DFT results

Formula, Case, Functional, Remark, Result
single N-for-O substitution in an amorphous oxide with cation composition In:Ga:Zn = 1:2:1, "at an O site originally bonded to Ga at 1.82 Å, Ga at 1.90 Å, In at 2.20 Å", HSE06 (relaxed in HSE06), "a learned potential made the glass; not checked against measurements, and a related check on crystals missed; one site in one model", donor ionization energy (+/0) 0.99 eV; acceptor level (0/−) below Ec 1.10 eV; transition level (+/−) above Ev 1.77 eV; donor level (+/0) above Ev 1.83 eV; acceptor ionization energy (0/−) 1.72 eV
hydroxylated m-HfO2(001) at a bridging OH coverage of 7.6 nm⁻², "O atom (in C5H7O2; bonded to C, and to Hf of the surface) of reacted acetylacetone (enol) (split into C5H7O2 (on Hf) and H (on O)), coverage 0.95 per nm²", r2SCAN ΔSCF on r2SCAN+rVV10 geometries, not checked against measurements; other products may be lower, O 1s BE shift (ref. C-bonded O in Hacac gas) -0.80 eV; initial-state part of the O 1s shift (relative to O bonded to C in gaseous Hacac) 0.51 eV; final-state (screening) part of the O 1s shift (relative to O bonded to C in gaseous Hacac) -1.31 eV
"NH3 adsorbed on Si(100)-(2×1), with one F on each dimer atom", "coverage 0.85 per nm², intact", rev-vdW-DF2//r2SCAN+rVV10, not checked against measurements, E_ads (negative for stable adsorption) -0.52 eV
a-InGaZnO4 at a low density of 4.75 g/cm³, "Zn atom (bonded to 4 O; 3.81 Å from the defect) at interstitial H (charge +1; as a hydroxyl; nearest metals Zn at 2.3 Å, Zn at 2.4 Å, In at 2.6 Å, Zn at 2.7 Å and Ga at 2.9 Å)", r2SCAN, "such values missed their lab check; a learned potential made the glass; the sign means little, as η is near 1", QCC C_Q for Zn-67 27.2 MHz; asymmetry ηQ of the quadrupole coupling tensor 0.95